Compound & Case & Functional & Remark & Transition-state Gibbs energy with respect to the separated reactants (Sn–O scission, 25 °C) [kJ mol⁻¹] \\
\hline
acid hydrolysis of the Sn–O bond in the SnO$_{2}$ cluster model Sn(OH)$_{3}$-OSn(OH)$_{3}$ by aqueous H$_{3}$O⁺ & 1 M etchant, +2 explicit H2O, hydrolytic cleavage & r²SCAN-D4/SMD//B3LYP-D4 & this method missed its lab check; in ωB97M-V/SMD it lies below a neighboring minimum, so is no barrier from that side; includes the metal's uptake of water; the metal may hold too few waters; forms with a further bridge, which can be much lower, were left out & -41.7 \\